Calculated properties

With transition-state theory on r2SCAN+rVV10, we obtain for the reaction Si-CH3 + HBr → Si-Br + CH4 of one molecule with one Si-CH3 bond in hydrogenated amorphous silicon carbide (SiC:H) with 42% H (modelled as Si40C44H60) (at one 1.89 Å bond picked as typical, with the attacked Si bonded to 4 C, and the leaving C to 3 H and 1 Si at angles of 111°, 111° and 112° to the bond) (remark: not checked against measurements; the glass is a bond-switching model; may be several orders of magnitude too high; no tunnelling or back reaction) an intrinsic rate constant at 25 °C with the molecule in place at the bond (log10 of the value in s⁻¹) of 0.8 and a lg r at 25 °C (reaction frequency r per bond in s⁻¹, gas uptake equilibrated at 1 bar) of -21.7.
Calculations on the band of the Si-O stretch of OH bonded to Si (mixed with the motion of the slab's own bonds; bend of OH bonded to Si; the lower in wavenumber of 2 such; 2 modes per cell) at the reacting site after the step O-Hf(C5H5)2Cl* + H2O → O-Hf(C5H5)2(OH)* + HCl (earlier: HfCp2Cl2 binds at O-H and loses Cl as HCl) on alpha-cristobalite SiO2 (101) surface carrying 4.9 × 10¹⁴ single silanols/cm² (1.6 nm² supercell) with PBEsol (remark: not checked against measurements; another conformer than in r2SCAN+rVV10; the product may have lower forms) yield an IR intensity per cell with the field normal to the surface of 65 km/mol.
With BEEF-vdW on rev-vdW-DF2 geometries, we obtain for an ordered monolayer of the phosphonic acid C4H11O3P (R-PO(OH)2 → RPO3* + H2, R = butyl) on pristine Al(111) (surface density 3.63 molecules per nm², 1 in each cell) (remark: not checked against measurements; a thicker slab binds a little more weakly) a reaction energy per molecule relative to the uncoated surface and gas-phase molecules (negative = favorable) of -3.30 eV.
With r²SCAN, we obtain for Au on Al's site in luzonite Ga3AlAs4 in P-43m (an ordered alloy) a nearest-neighbour distance dNN of Au (neighbour: As), charge -1 of 2.50 Å, an off-center distance of the Au dopant, charge state -1 of 0.02 Å, a nearest-neighbour distance dNN of Au (neighbour: As), charge -2 of 2.49 Å and an off-center distance of the Au dopant, charge state -2 of 0.02 Å.
With optB86b-vdW on r2SCAN geometries, we obtain for La on Ta's site in Ta2C in P-3m1 (remark: not checked against measurements) a solution energy of La relative to bulk La and bulk Ta of 4.38 eV.
With RPBE ΔSCF on r2SCAN+rVV10 geometries, we obtain for an F atom (in CF; bonded to C) of reacted CF2 (split into CF (on Co) and F (on Co)) on pristine Co(0001) (adsorption density 1.19 nm⁻²) (remark: not checked against measurements; other products may be lower) a BE(F 1s) + Φ(adsorbate-free surface) − BE(F 1s, F bonded to C in CF2 gas) of -4.62 eV.
With r²SCAN, we obtain for an O atom (bonded to 1 In and 2 Ga; 3.17 Å from the defect) at interstitial H (charge -1; as H on metal; nearest metals Ga at 1.6 Å, In at 1.9 Å, Ga at 2.9 Å, Ga at 3.3 Å and In at 3.6 Å) in amorphous ternary oxide containing indium and gallium in a mole ratio of 1 to 2 (remark: not checked against measurements; a learned potential made the glass; usually not the lowest form at this charge; without the cell's charged background, about 0.2 eV higher per unit of positive charge; with the core hole its sign may differ) an O 1s XPS binding energy shift (initial-state approximation) referenced to the mean of all O sites in the defect-free film of -0.66 eV and an initial-state O 1s core-level binding energy shift relative to the same atom in the defect-free structure of 0.00 eV.
With RPBE//rev-vdW-DF2, we obtain for the reaction Ru(EtCp)(dmpd)* → Ru(EtCp)* + dmpd* on Ru(10-15) precovered with 5.9 CO per nm² (1.69 nm² cell, dmpd: 2,4-dimethylpentadienyl) (remark: the barrier may be too high, as the path starts above the reactants' lowest state; only an estimate, as no saddle converged; the reactant is unbound in this method, so this means little; the top lies below the separated reactants or products) a forward activation barrier from the adsorbed reactant of -0.12 eV.
Calculations on an ordered monolayer of the thiol C12H10S (R-SH → RS* + H*, R = biphenyl-4-yl, H* on a surface anion) on bare GaN(10-10) (2.43 molecules per nm², 2 per cell) with r2SCAN+rVV10 on rev-vdW-DF2 geometries (remark: this kind of calculation missed its lab check; such changes were mostly too negative) yield a coating-induced vacuum level shift without band bending of -0.73 eV.
With HISS, we obtain for C in place of Si close to the boundary between the SiO2 film and the 4H-SiC(1-100) substrate (in 4H-SiC at 1.3 Å from interface 2, a (3C, 1O)-coordinated site) (remark: one site in one model; the same calculation in HSE06 missed its lab check) a thermodynamic transition level ε(+1/0) relative to the 4H-SiC valence band maximum of 0.07 eV.
Calculations on the reaction CHCHC* → CHC* + CH* on Ir(100) with optB88-vdW//rev-vdW-DF2 (remark: not checked against measurements) yield a reaction energy relative to isolated adsorbed species, without coadsorbate interactions of -0.67 eV.
With harmonic transition-state theory on RPBE//rev-vdW-DF2, we obtain for CHC(CF3)O(ads) → CC(CF3)O(ads) + H(ads) on the Rh(100) surface a log₁₀ of the forward rate constant kf (s⁻¹) at 200 °C of 6.2, a log₁₀ of the forward rate constant kf (s⁻¹) at 300 °C of 7.5, a log₁₀ of the forward rate constant kf (s⁻¹) at 400 °C of 8.4 and a common logarithm of the rate constant of the back reaction in s⁻¹ per site, at 300 °C and unit coverages of 6.9.
Calculations on the aqueous cleavage of the Si-H bond of Si-H on the dimer of a nine-atom cage cut from Si(100) and capped with H (a cluster model of silicon) by NH2O⁻ (3 extra explicit H2O, [etchant] = 1 M, associative pathway) with ωB97M-V/SMD//B3LYP-D4 (remark: this method missed its lab check) yield a Gibbs energy change ΔG for forming the prereaction complex from the separated reactants at 25 °C of 22.9 kJ mol⁻¹, a Gibbs free energy of the first transition state (Si-O bond formation) relative to the separated reactants at 25 °C of 23.3 kJ mol⁻¹, a Gibbs free energy of the intermediate (adduct) relative to the separated reactants at 25 °C of 5.5 kJ mol⁻¹, a free energy of the second transition state (Si–H bond breaking and hydrogen transfer) with respect to the isolated reactants at 25 °C of 75.1 kJ mol⁻¹ and a free energy of the product complex with respect to the isolated reactants at 25 °C of -48.4 kJ mol⁻¹.
With HSE06 on r2SCAN+rVV10 geometries, we obtain for wurtzite BeO with Zn on 33.3% of the cation sites (stress-free, one quasi-random Be32Zn16O48 cell, lowest unconstrained path found for polarization reversal in 48 formula units) a calculated bandgap energy (at the transition state) of 4.93 eV.
With a mean-field microkinetic model on optB88-vdW//rev-vdW-DF2 (worse than guessing on published processes), we obtain for thermal ALD of TiSi2 on Si/Ti-terminated C54-TiSi2(131) (axes a < b < c) from Ti(C6H6)2, then Si2Cl6, then H2 (doses: 10 Pa for 2 s then 100 Pa for 10 s then 100 Pa for 10 s, with 5 s purges) (remark: this model missed its lab check; the model has no sink for the precursor's carbon, so any that stays limits growth; self-limited growth, off the film's composition) a net Si atom uptake per ALD cycle at 400 °C of 0.00 atoms/nm² and a net Ti atom uptake per ALD cycle at 400 °C of 1.8 atoms/nm².
With r2SCAN ΔSCF on r2SCAN+rVV10 geometries, we obtain for a Cl atom (in Cl2Ge; bonded to Ge, and to Ge of the surface; one of 2 alike) of reacted GeCl4 (split into Cl2Ge (on Ge) and 2 × Cl (on Ge)) on clean Ge(100)-p(2×2) with buckled dimers (adsorption density 0.78 nm⁻²) (remark: not checked against measurements; other products may be lower) a Cl 2p3/2 binding energy minus that of Cl bonded to Ge in gaseous GeCl4 of -2.74 eV, an initial-state component of the Cl 2p3/2 binding energy shift with respect to Cl bound to Ge in gaseous GeCl4 of -0.16 eV and a core-hole screening part of the Cl 2p3/2 CLS relative to Cl bonded to Ge in an isolated GeCl4 molecule of -2.58 eV.
With LAK on r2SCAN geometries, we obtain for the 4H polytype of SiC (P6₃mc) in which titanium occupies 1.56% of the silicon sites (7.6×10²⁰ dopants per cm³) (dopants: neutral and periodic, site: quasi-cubic, neighbors: 4 C, lattice: undoped r2SCAN, site symmetry: 3m, SOC: off) (remark: the same calculation in HSE06 missed its lab check; another form is close in energy, and other methods may prefer it) a calculated doping-induced band gap change between the host-like band edges of -0.032 eV.
Calculations on the F-decorated V_O near the interface between the (001) face of monoclinic HfO2 and amorphous SiO2 (located in the monoclinic-phase HfO2, 0.5 Å off interface #2) with HSE06 (remark: one site in one model; one charge is only metastable; includes a wider rearrangement of the stack; this method missed its lab check) yield an E(-2/-3) − Ev, m-HfO2 of 6.21 eV.
Calculations on sphalerite-type AlN with Sr and Ti occupying 8.33% and 8.33% of the cation sublattice, respectively (zero stress, one Al40Sr4Ti4N48 special quasirandom structure (SQS)) with r2SCAN+rVV10 yield an Al effective coordination number of 4.0, an average bond length lav of Al of 1.902 Å, a Ti effective coordination number of 3.9, an average bond length lav of Ti of 1.933 Å, a Sr effective coordination number of 4.0 and an average bond length lav of Sr of 2.369 Å.
With transition-state theory on RPBE//r2SCAN+rVV10, we obtain for the reaction SiH3CH3(g) + H* → SiH2CH3* + H2(g) (exchange with a surface group; the two bonds swap partners) at a surface Sn atom next to Ge on H-terminated Ge(001)-(2×1) (surface cell area 2.56 nm²) (remark: not checked against measurements; a lower path may exist) a log10 of the reaction rate per free site in s⁻¹ from the gas at 1 Torr and 300 °C of -17.9, a log10 of the reaction rate per free site in s⁻¹ from the gas at 1 Torr and 400 °C of -14.8 and a log10 of the reaction rate per free site in s⁻¹ from the gas at 1 Torr and 500 °C of -12.5.
With PBEsol, we obtain for the band of the rock of CH2 bonded to C and N (mixed with the rock of CH3 bonded to C; one mode per cell) at the reacting site after the step N-H* + Hf(NEtMe)4 → N-Hf(NEtMe)3* + HNEtMe on β-Si3N4(0001) (NH2: 6.0 nm⁻², NH: 6.0 nm⁻²) (1.5 nm² supercell) (remark: not checked against measurements; the product may have lower forms; rough, from few k-points) a sum of the two in-plane components of the infrared intensity per cell of 0.1 km/mol.
Calculations on gaseous Ti(tBu)(OMe)2 (name: (tert-butyl)dimethoxotitanium) with ωB97M-V//ωB97X-D3(BJ) (remark: not checked against measurements; a ground state's spin is unsure) yield an adiabatic electron affinity (AEA) for forming the rearranged anion of 0.31 eV.
With r2SCAN+rVV10//rev-vdW-DF2, we obtain for the reaction Sc(Me-amd)Cp2(g) + 15/8 SiH2Cl2(g) → ScSi(s) + 5/2 CpH(g) + 7/8 SiHCl3(g) + 3/2 HCN(g) + 17/8 H2(g) + 1/4 N2(g) + 9/8 HCl(g) (Me-amd: N,N'-dimethylacetamidinate) (remark: this method missed its lab check, putting depositions too far uphill) a ΔE_rxn (electronic) of 7.43 eV, a Gibbs reaction energy at 200 °C, all gases at 1 bar each of 3.28 eV, a Gibbs reaction energy at 300 °C, all gases at 1 bar each of 2.54 eV and a Gibbs reaction energy at 400 °C, all gases at 1 bar each of 1.80 eV.
With r²SCAN, we obtain for the oxygen–oxygen complex (O_i–O_i) in InGaZnO4 in P2/m (ordered cations, spin moment of 1 μB in the -1 charge state and 0 μB in the -2 charge state) (remark: one charge is never the lowest (negative U); the pair isn't bound at some charges; such values missed their lab check) a relaxation energy in charge state -1, from the equilibrium geometry of charge state -2 of 0.75 eV, a Huang-Rhys parameter for charge state -1, from the relaxed geometry of charge state -2 of 32, an effective phonon energy ħΩ in charge state -1, along the -1/-2 configuration coordinate of 17 meV, a relaxation energy in charge state -2, from the equilibrium geometry of charge state -1 of 1.03 eV, a Huang-Rhys parameter for charge state -2, from the relaxed geometry of charge state -1 of 44 and an effective phonon energy ħΩ in charge state -2, along the -1/-2 configuration coordinate of 19 meV.
With r2SCAN+rVV10, we obtain for a C atom (in C6H15O3Si; bonded to 2 H, O and C; C-O 1.49 Å, C-C 1.50 Å) of reacted Si(OEt)4 (split into C6H15O3Si (on Hf and O) and C2H5O (on Hf)) on bare monoclinic HfO2(001) (coverage 0.95 per nm²) (remark: the surface is metastable, as it has a lower form; other products may be lower) a smallest bond length d(C–H) of 1.09 Å, a maximum C–H bond length of 1.10 Å and a vertical position with respect to the top non-H surface atom prior to adsorption of 1.6 Å.
With r2SCAN with HSE06 band edges, we obtain for zinc at the gallium position in GaAl3P4 in P-43m (ordered compound, μi set to the pure elements) (remark: not checked against measurements) a formation energy with the Fermi level at midgap of 0.65 eV and an energetically most favorable charge state, Fermi level halfway between VBM and CBM of -1 e.
Calculations on gaseous La(OAc)3⁻ (doublet, anion of: tris(acetato)lanthanum) with ωB97X-D3(BJ) (remark: the ion is at best metastable) yield a zero-point energy of 4.149 eV.
Calculations on a single Au atom adsorbed on free-standing monolayer 2H-WSe2 under −2% biaxial strain with HSE06 (remark: not checked against measurements) yield a binding energy of the free neutral atom to the sheet (positive if bound) of 0.40 eV.
Calculations on the band of the Al-C stretch of CH3 bonded to Al and Mo (mixed with the Mo-C stretch of CH3 bonded to Al and Mo; one mode per cell) at the reacting site after the step AlHMe2 → AlMe2* + H* on bare Mo(110) surface (1.1 nm² supercell) with PBEsol (remark: the product may have lower forms) yield a ⟨d⟩ of the stretching bonds of 2.098 Å.
With HSE06, we obtain for the fluorine–niobium complex (F_O–Nb_Zr) in monoclinic ZrO2 (charge +1, spin 1/2, on the O site with 3 Zr at a mean 2.09 Å, about C1 symmetry, nucleus: Nb with 6 O at 1.99 to 2.22 Å and 1 F at 2.23 Å, part of the defect and with the most spin) (remark: not checked against measurements) a ⁹³Nb quadrupole coupling constant e²Qq/h of 98.6 MHz and a η_EFG of 0.85.
With r²SCAN, we obtain for In at the Σ27 (115)[1-10] symmetric tilt grain boundary in fcc Cu (substituting for Cu 1.0 Å from the boundary plane, one solute atom per 1.00 nm²) (remark: this method missed its lab check) an impurity segregation energy with respect to the substitutional position in bulk Cu (negative = attractive) of -0.37 eV.
Calculations on a Hf atom (bonded to 6 O at 1.97 to 2.41 Å; 4.3 Å from the defect's centre; 0.7 Å into the amorphous SiO2 from the SiO2/Hf0.5Zr0.5O2 interface nearest the channel's lower face) at interstitial H (charge +1; 2.8 Å into the amorphous SiO2 from the SiO2/Hf0.5Zr0.5O2 interface nearest the channel's lower face) in a stack of Hf0.5Zr0.5O2/SiO2 on Si(001) with HSE06 ΔSCF (remark: atoms' shifts narrowly missed their lab check; one small model of the interface; a final state kept from drawing electrons into an empty level; the frozen core made Hf's shifts 21% too large in test molecules; includes this model's interface dipole) yield a ΔEB(Hf 4f) referenced to the average line position inside the a-Hf0.5Zr0.5O2 layer without the defect of 0.98 eV.